Calculated properties

| Crystal | Symmetry | Case | Theory | Remark | Result |
|---|---|---|---|---|---|
| α-cristobalite SiO2(101) with a single-silanol density of 4.9 nm⁻² | - | reaction Zn-O-H* + ZnEt2 → Zn-O-ZnEt* + C2H6 (next cycle's ligand exchange; following O-H* + ZnMe2 → O-ZnMe* + CH4 and then O-ZnMe* + H2O → O-Zn(OH)* + CH4; the grafted Zn is bonded to one O and one OH of the surface), in-plane supercell area of 1.63 nm² | transition-state theory on HSE06-D3(BJ)//r2SCAN+rVV10 with a ωB97M-V cluster correction | r2SCAN+rVV10 missed its lab check on barriers; a barrierless path may exist; the reference surface relaxed to a lower form | log10 of the rate constant of crossing the barrier in s⁻¹ (from the adsorbed state, 300 °C) 2.2; log10 of the rate constant of crossing the barrier in s⁻¹ (from the adsorbed state, 400 °C) 3.8 |
| loss of one Cl atom from adsorbed AlClF to the surface, forming AlF* and Cl*, on Al-terminated NiAl(100) | - | - | optB88-vdW//rev-vdW-DF2 | the same calculation in rev-vdW-DF2 missed its lab check | activation barrier from the adsorbed reactant 0.23 eV |
| hydroxylated monoclinic ZrO2(-111) surface (4.5 bridging OH/nm²) | - | C atom (bonded to 2 O and C) of intact adsorbed EtCOOH, coverage 0.75 × 10¹⁴ cm⁻² | HSE06 ΔSCF on r2SCAN+rVV10 geometries | its lab check passed, but had no case like this; at best metastable, as a reacted form is lower; a bond of the surface opens; less sure, as electrons probably drifted into a level that the hole pulls down | core-level C 1s binding energy (from the vacuum level of the adsorbate-free surface, calibrated to one measured line) 293.90 eV |
| monoclinic HfO2 | P21/c | Al on Hf's site next to Lu on Hf's site, charge -1, spin 1/2, about C1 symmetry | PBEsol on HSE06 geometries | this charge is never the stable one | net spin on all the Al atoms 0.00 electrons; net spin on all the Hf atoms -0.01 electrons; net spin on all the Lu atoms 0.01 electrons; net spin on all the O atoms 1.00 electrons |
| an extra Mo atom in amorphous MgSiO3 | - | charge +1, Fermi level at mid-gap, mean over cells' lowest sites | PBEsol on r2SCAN geometries | not checked against measurements; a learned potential made the glass; the glass settled further in some cells | solution energy (against bulk Mo) 4.07 eV; solution energy (against a free Mo atom) -3.05 eV |
| WC | P-6m2 | Ge migration by the interstitial mechanism | RPBE on r2SCAN geometries | not checked against measurements | migration barrier (within the (001) plane) 1.46 eV; upper bound on the migration barrier (in all three dimensions) 4.81 eV; solution energy at the highest saddle (against bulk Ge) 10.30 eV; energy of the true interstitial above the lowest form, where it takes a host atom's site 0.28 eV; migration barrier as a true interstitial, never resting on a host atom's site 4.41 eV |
| amorphous Ga-Zn-O with Ga:Zn = 2:1 | - | O atom (bonded to 3 Ga and 1 Zn at 1.84 to 2.50 Å), pristine structure from quench run 5 | DFT (r2SCAN) | such values missed their lab check; a learned potential made the glass | quadrupole coupling C_Q of ¹⁷O 4.91 MHz; field-gradient asymmetry η 0.62 |
| (100)-oriented Si0.5Ge0.5 (2×1 reconstruction, starting termination of one H per dimer atom, subsequent HCl uptake of 2.4 nm⁻²) | - | recoil ejection of Cl from the surface, kick along the outward normal to the Cl atom, which has 1 Cl-Si bond to the surface and is outermost, 1.22 nm² cell at 0 K, one trajectory after a recoil of 4.203 eV, the departing fragment being the kicked atoms with any ligands that hung on them, less any that have broken away | r2SCAN molecular dynamics | - | rise of the departing fragment (at 10.71 fs) 0.50 Å; rise of the departing fragment (at 23.46 fs) 1.02 Å; rise of the departing fragment (at 38.86 fs) 1.51 Å; rise of the departing fragment (at 69.66 fs) 2.01 Å; rise of the departing fragment (at 131.26 fs) 2.50 Å; rise of the departing fragment (at 243.46 fs) 3.00 Å |
| a-InGaZnO4 cooled at a rate of 270 × 10¹² K/s | - | hydroxyl's O at interstitial H (charge +1) | HSE06 ΔSCF on r2SCAN geometries | a learned potential made the glass; some sites include a lasting rearrangement of the glass | scatter (1σ) of the core-level O 1s binding-energy shift (over 36 sites) 0.48 eV |
| diffusion of the Si self-interstitial along the coincidence interface of tetragonal WSi2(110) with Si-terminated 3C-SiC(111) | - | coincidence-site match of 4:9 surface cells, θ = 0.2°, SiC strain -1.7%, -2.5% | DFT (r2SCAN) | this method missed its lab check; an idealized interface | segregation energy from the same defect in bulk WSi2 (negative if bound) -3.55 eV |
| the reaction CH2CN* → CHCN* + H* on Co/Si-terminated CoSi2(110) | - | - | r2SCAN+rVV10//rev-vdW-DF2 | the same calculation in rev-vdW-DF2 missed its lab check | activation barrier from the adsorbed reactant 0.48 eV |
| Be/Hf co-doped rocksalt GaN with 12.5% Be and 12.5% Hf on the cation sites | - | 0 GPa, Ga36Be6Hf6N48 quasirandom supercell, single configuration | DFT (LDA) | the same calculation in r2SCAN+rVV10 missed its lab check | energy relative to the wurtzite phase 599.1 meV per formula unit |
| amorphous oxide with a metal composition of In:Ga:Zn = 5:1:3 | - | In atom (bonded to 5 O; 3.86 Å from the defect) at an O vacancy (charge +2; the missing O was bonded to 2 In and 1 Ga; nearest metals In at 1.4 Å, In at 2.5 Å, Zn at 2.9 Å, Ga at 3.0 Å and Zn at 3.3 Å) | LAK on r2SCAN geometries | such values missed their lab check, which had only other elements; a learned potential made the glass; includes a lasting rearrangement of the glass | quadrupole coupling C_Q of ¹¹⁵In 248 MHz |
| (Al, W) co-doped monoclinic HfO2 (P21/c) with 6.25% Al and 3.12% W on the cation sites | - | 0 GPa, Hf29Al2WO64 quasirandom supercell, single configuration | hybrid DFT (HSE06) | not checked against measurements | theoretical band gap (counting any defect levels) 4.0 eV |
| sinoite (disilicon dinitride oxide) | - | B–P complex (BSi–PSi), charge +1, spin 1/2, about C1 symmetry, nucleus: B with 1 O at 1.43 Å and 3 N at 1.54 to 1.66 Å, part of the defect, 1.66 Å from the atom with the most spin | hybrid DFT (HSE06) | not fully relaxed; in a test radical the isotropic part was over 25% off the all-electron value | principal ¹¹B hyperfine value (smallest in size) -11.9 MHz; principal ¹¹B hyperfine value (middle in size) -17.3 MHz; principal ¹¹B hyperfine value (largest in size) -18.6 MHz; core-polarization part of the isotropic ¹¹B hyperfine coupling 1.79 MHz |
| O interstitial near the Al2O3/GaN(0001) interface | - | 0.1 Å into the amorphous Al2O3 from interface 2, the N face, (000-1), of GaN against Al2O3, bonded to 3 Al at charge 0, bonded to 3 Al at charge -2 | HISS | one site in one model; includes a wider rearrangement of the stack; the defect moves or rebonds away from this site; not converged with the cell's size; its depth differs with its charge; the same calculation in HSE06 missed its lab check | transition level above valence band of GaN (0/-2) 1.97 eV |
| cubic yttrium oxide | No. 206 | Hf–H complex (Hf_Y–H_i), charge -1, spin 1/2, on the Y site with 6 O at a mean 2.28 Å, about C1 symmetry, nucleus: O with 4 Y at 2.21 to 2.30 Å, 2.25 Å from the atom with the most spin | r2SCAN on HSE06 geometries | - | net spin on the atom (in its Voronoi cell) 0.063 electrons |
| 2H-phase MoSe2 (P63/mmc) with 1% O-for-Se substitution (dopant concentration 3.2×10²⁰ cm⁻³) | - | bulk layered structure, periodically repeated neutral impurities, r2SCAN+rVV10 lattice of the pure host, spin-orbit coupling not included | LAK on r2SCAN+rVV10 geometries | not checked against measurements | band velocity relative to the undoped band's (corrected for the array's band folding, conduction band, at the level that one electron per dopant would reach) 0.96; spectral weight kept by the unfolded band (conduction band, at the level that one electron per dopant would reach) 97 %; share of the band on O (conduction band, at the level that one electron per dopant would reach) 0.3 %; share of the band on the replaced atom before doping (conduction band, at the level that one electron per dopant would reach) 0.2 % |
| amorphous Ga-Zn-O with Ga:Zn = 5:1 | - | O atom (neighbours Ga at 1.77 Å (which has 4 O), Ga at 1.79 Å (4 O); 2.09 Å from the defect) at an O vacancy (charge +2; the missing O was bonded to 3 Ga; nearest metals Ga at 1.6 Å, Ga at 2.2 Å, Ga at 2.6 Å, Ga at 3.3 Å and Ga at 3.4 Å), broadening width 1 eV, energies corrected to reproduce the experimental peak in ZnO | r2SCAN with half a core hole | not checked against measurements; a learned potential made the glass; includes a lasting rearrangement of the glass | peak cross-section of the O K-edge absorption (1st of 2 peaks) 1.18 Mb; peak cross-section of the O K-edge absorption (2nd of 2 peaks) 0.45 Mb |
| the reaction SiI2* → SiI* + I* on Si-terminated NbSi2(10-12) precovered with 15.6 Si per nm² | - | 1.53 nm² cell | rev-vdW-DF2 | this method missed its lab check on clean surfaces' barriers; the surface itself rearranges; the layer rearranges into a lower form than its reference; an adsorbed state may be short-lived; the layer has a lower arrangement that the search missed; the layer is metastable | activation barrier from the adsorbed reactant 0.10 eV; reverse activation barrier from the separately adsorbed products 0.56 eV |
| amorphous In-Ga-Zn oxide (In:Ga:Zn = 10:1:1) | - | In atom (neighbours O at 2.08, 2.14, 2.24 and 2.28 Å; H at 1.87 Å; nearest metal In at 3.12 Å; 1.87 Å from the defect) at an O vacancy holding one H (charge +1; as H on metal; the missing O was bonded to 3 In and 1 Zn; nearest metals In at 2.2 Å, In at 2.3 Å, Zn at 2.7 Å, In at 2.7 Å and Zn at 3.6 Å) | HSE06 ΔSCF on r2SCAN geometries | not checked against measurements; a learned potential made the glass; without the cell's charged background, about 0.2 eV higher per unit of positive charge | core-level In 3d binding-energy shift (relative to its element's mean in the defect-free film) 0.60 eV |
| otherwise clean InSb(110) | - | reaction C2H5* → H* + C2H4(g) (β-hydride elimination; the group's β H atom goes to a surface Sb atom that is three or more bonds from its site) at two bonded surface atoms (In-C2H5 and bare Sb), 1.80 nm² cell | HSE06-D3(BJ)//r2SCAN+rVV10 | not checked against measurements | activation barrier (from the start of the path) 1.66 eV; reverse barrier (from the adsorbed products) 0.09 eV; overall barrier (largest rise from any state to a later one, desorption included) 1.81 eV |
| bare Ir(111) | - | surface Ir atom (bonded to H and 9 Ir, and to Si of the adsorbate; 0.1 Å above the adsorbate-free surface's top heavy atom; one of 2 alike) beside reacted SiH2(NEt2)2 (split into C8H20N2Si (on Ir) and 2 × H (on Ir)), coverage 0.63 per nm² | RPBE ΔSCF on r2SCAN+rVV10 geometries | its lab check passed, but had no case like this; other products may be lower | core-level Ir 4f7/2 binding energy (from the Fermi level, calibrated to one measured line) 60.51 eV; core-level Ir 4f7/2 binding-energy shift (relative to the substrate's own line) -0.30 eV |
| gallium arsenide | - | As–Zn complex (AsGa–ZnGa), charge +1, atom: As with 4 As at 2.47 to 2.49 Å, part of the defect | HSE06 ΔSCF on r2SCAN geometries | such values missed their lab check; one k-point can split like atoms by about 0.3 eV | core-level As 3d binding-energy shift (relative to the perfect crystal) 2.22 eV |
| interstitially incorporated Pt in amorphous Ni55W45 | - | largest interstitial voids as initial sites, relaxed, arithmetic mean over sites | DFT (r2SCAN) | a learned potential made the glass | Bader charge of Pt (at rest) -0.96 e; Bader volume of Pt (at rest) 17.8 Å³; magnetic moment of Pt (at rest) 0 μB; distance from Pt to its nearest atom (at rest) 2.50 Å |
| chd adsorbed on Ru(0001) precovered with 1.3 cod per nm² | - | 1.59 nm² cell, chd: 1,3-cyclohexadiene, cod: 1,5-cyclooctadiene | r2SCAN+rVV10//rev-vdW-DF2 | the same calculation in rev-vdW-DF2 missed its lab check on clean surfaces; an adsorbed state may be short-lived | adsorption energy (negative if bound) -2.39 eV |
| aluminum nitride | - | C–Y complex (CN–YAl), minimum-energy configuration at every charge state | DD-r2SCAN | the pair may not be bound; not checked against measurements | relaxation volume (charge -1, Fermi level at the valence band top) 16.3 Å³; relaxation volume (charge -1, Fermi level at the conduction band bottom) 9.3 Å³; slope of the formation energy with tensile biaxial strain in the (001) plane (charge -1, Fermi level at the valence band top) -583 meV/%; slope of the formation energy with tensile strain under uniaxial stress along [100] (charge -1, Fermi level at the valence band top) -208 meV/% |
| surface obtained by adding 6.8 HCl units per nm² to clean Si(100) with p(2×2) dimer buckling | - | recoil ejection of Si2HCl3 from the surface, surface-normal impulse toward the vacuum on all of Si2HCl3, linked to the slab by 2 Si–Si bonds, its Si located 3.16 Å below the uppermost atom, 1.18 nm² cell at 0 K | DFT (r2SCAN) | Bader's method divides the host's own bonds unreliably | Bader charge of the kicked Si (before the kick) 0.79 e; mean Bader charge of the Si bonded to it (before the kick) 0.04 e |
| protolytic elimination of HCl from MoCl4 + PH3 to form Mo(PH2)Cl3 in the gas phase | - | - | PW6B95-D3(BJ)//ωB97X-D3(BJ) | the same calculation in ωB97M-V missed its lab check on transition metals' reaction enthalpies | reaction enthalpy at 298 K 63.3 kJ/mol |
| the aqueous cleavage of the Si-N bond of SiF3-N(CH3)SiH3 (a cluster model of SiCN) by HF2⁻ | - | 3 further explicit waters, etchant at 1 mol/L, associative path | PBE0-D3(BJ)/SMD//B3LYP-D4 | this method missed its lab check | Gibbs energy of the reactant complex relative to the separated reactants (25 °C) 31.0 kJ/mol; Gibbs energy of the first transition state relative to the separated reactants (Si-F forms, 25 °C) 38.6 kJ/mol; Gibbs energy of the first intermediate relative to the separated reactants (adduct, 25 °C) -5.5 kJ/mol; Gibbs energy of the second transition state relative to the separated reactants (H transfer, 25 °C) 4.2 kJ/mol; Gibbs energy of the second intermediate relative to the separated reactants (adduct, 25 °C) -16.2 kJ/mol; Gibbs energy of the third transition state relative to the separated reactants (Si-O forms, 25 °C) -4.0 kJ/mol |
| zirconium disilicide | No. 63 | free-standing 2.48 nm thick (010) film, 16 atomic planes, both surfaces ending in Si 2.14 Å above the adjacent Zr plane as cut | PBEsol + non-self-consistent spin-orbit coupling on rescaled r2SCAN geometries | - | density of states at the Fermi level 0.379 states/(eV atom) |
| amorphous Ga-Zn-O with Ga:Zn = 1:2 | - | Ga atom (bonded to 5 O; to 6 O without the defect; 2.59 Å from the defect) at interstitial H (charge -1; as a hydroxyl; nearest metals Ga at 2.4 Å, Ga at 2.6 Å, Zn at 2.6 Å, Zn at 2.8 Å and Zn at 3.0 Å) | DFT (r2SCAN) | not checked against measurements; a learned potential made the glass; metals trap two of the electrons, and in HSE06 such forms are almost never as stable as charge +1; without the cell's charged background, about 0.2 eV higher per unit of positive charge; with the core hole its sign may differ | initial-state Ga 1s binding-energy shift (relative to its element's mean in the defect-free film) 0.19 eV; initial-state Ga 1s binding-energy shift (relative to the same atom without the defect) 0.24 eV |